{"compound": "Y2GaSi2", "space_group": "P4/mbm", "method": "DFT-r2SCAN", "principal EFG component V_zz at the Y site [×10²¹ V/m²]": 6.02, "η_Q(Y)": 0.55, "principal EFG component V_zz at the Ga site [×10²¹ V/m²]": -4.95, "η_Q(Ga)": 0.00, "size of the Ga NMR quadrupolar coupling C_Q [MHz]": 20.5, "highest Ga NQR frequency [MHz]": 10.2}
{"compound": "Ge4La2MnZn3", "space_group": "P-4m2", "method": "DFT-r2SCAN", "principal EFG component V_zz at the La site [×10²¹ V/m²]": -1.81, "η_Q(La)": 0.83, "size of the La NMR quadrupolar coupling C_Q [MHz]": 9.01, "highest La NQR frequency [MHz]": 1.79, "principal EFG component V_zz at the Mn site [×10²¹ V/m²]": -1.49, "η_Q(Mn)": 0.00}